Calculated properties

RPA@r2SCAN predicts that LaOs2Zn2C (space group P4/mmm) has an E_f of -0.14 eV atom⁻¹.

r2SCAN meta-GGA predicts that Sr2CoO2ClI (space group I4mm) has a magnetic moment of 0.40 μ_B/atom.

r2SCAN meta-GGA predicts that CdAl2Te4 (space group P-42m, No. 111) has a c33 of 45.76 GPa, a c44 of 20.51 GPa, an isotropic Poisson ratio (VRH) of 0.281, a speed of sound (longitudinal, polycrystalline) of 3.427 km s⁻¹, an aggregate shear-wave velocity V_S of 1.890 km s⁻¹ and a θ_D from elastic constants of 195.7 K.

r2SCAN meta-GGA predicts that Sr3Hg2P4 (space group C2/m) (+1% biaxial strain in the (010) plane) has an E_strain of 1.452 meV per atom and a mean in-plane stress σ_∥ (positive = tensile) of 0.990 GPa.